According to r2SCAN, a bromine-for-sulfur substitution (next to 1 Hf and 2 Zr) in a sheet of HfZrTaS$_{6}$ (1 out of 18) (remark: doubtful: the cells may differ in a second way, such as a distortion that only some of them made, so their differences needn't come from the stated change) has a work function φ of 5.1 eV.
At the r2SCAN level, a gallium-for-mercury substitution in HgZn$_{2}$Te$_{3}$ (C2, #5) (1 out of 4) shows an a-axis lattice constant of 7.729 Å, a cell parameter along the b axis of 4.281 Å, a lattice parameter c of 10.10 Å, an average distance from the dopant site to its 2 nearest neighbors of 2.772 Å and a lattice volume change on a per-atom basis of -1.040 %.
According to HSE06, a neutral gold vacancy (site 1 of 4) in AuInSn (Cm, #8) (36 atoms per supercell) has a density of states within about 0.4 eV of the Fermi energy of 0.348 states/eV per atom.
According to r2SCAN+SOC, PrAsTe (Pnma, #62) has a net spin moment of 0.7 μ_B/atom.
At the HISS level, the MgCd$_{2}$SSe$_{2}$ (010) surface (Cmc2$_{1}$, #36) (thickness t = 10.9 Å) shows a valence band maximum below the vacuum level of 6.8 eV.
At the r2SCAN level, the TaNb$_{4}$ (001) surface (I4/m, #87) (thickness t = 8.2 Å) shows a computed band gap of 0.0 eV.
At the HSE06 level, a zinc-for-gold substitution (11-fold site) in MgAu$_{7}$Al$_{2}$ (Fmmm, #69) (1 out of 21) shows a density of states within about 0.4 eV of the Fermi energy of 0.239 states/eV per atom.
At the PBEsol level, the Y$_{2}$NiGe$_{6}$ (010) surface (Amm2, #38) (thickness t = 4.0 Å) shows a surface energy γ of 1.2 J/m².
According to PBEsol, a bismuth-for-tin substitution in Sc$_{5}$Sn$_{3}$ (P6$_{3}$/mcm, #193) (1 out of 12) has a density of states within about 0.4 eV of the Fermi energy of 0.784 states/eV per atom.
According to LDA, a neutral tin vacancy in CuSnBiSe$_{3}$ (P2$_{1}$/m, #11) (24 atoms per supercell) (remark: doubtful: the moment doesn't fit the electron count, so bands are partly filled on this k-mesh) has a M$_{tot}$ per cell of 0.541 Bohr magnetons and a maximum site-projected spin moment of 0.061 Bohr magnetons.
At the r2SCAN level, a cobalt-for-nickel substitution in YNi$_{4}$Zn$_{8}$ (C2/m, #12) (1 out of 8) shows a ΔE$_{sub}$ of 0.8 eV.
At the PBEsol level, a (010)-oriented film of Pt$_{5}$In (thickness ≈ 12 Å, Ni substituted for the outermost Pt) shows a net spin moment of 0.2 μ_B/atom.
According to r2SCAN, the (001) surface of ScHf4N4 (I4/m) (4.5 Å film) has a work function φ of 2.5 eV.
At the MS-PBEl level, the CaPdBi (110) surface (F$\bar{4}$3m, #216) (thickness t = 9.5 Å) shows a computed band gap of 0.0 eV.
At the PBEsol+SOC level, a (010) film of LuYO4 (about 7 Å thick (on the ordered crystal's own axes)) shows an electron affinity χ of 1.6 eV.
According to r2SCAN, an aluminum-for-nitrogen substitution in CuBC$_{4}$N$_{4}$ (P$\bar{4}$3m, #215) (1 out of 16) has a M$_{tot}$ per cell of 2 Bohr magnetons and a maximum site-projected spin moment of 0.781 Bohr magnetons.